Calculated properties

W(110)-(2×1)-O (θ = 1/2, 3-fold hollow sites), surface W atom (bonded to 2 O and 10 W, and to O of the adsorbate; 1.1 Å below the adsorbate-free surface's top heavy atom; one of 2 alike) beside reacted MoO2Cl2 (split into ClMoO2 (on W) and Cl (on W)), θ = 0.88 nm⁻²
functional: RPBE ΔSCF on r2SCAN+rVV10 geometries
remark: its lab check passed, but had no case like this; other products may be lower
W 4f7/2 binding energy (referenced to the Fermi level, calibrated to one measured line): 31.91 eV
W 4f7/2 chemical shift referenced to the substrate's own W 4f7/2 line: 0.52 eV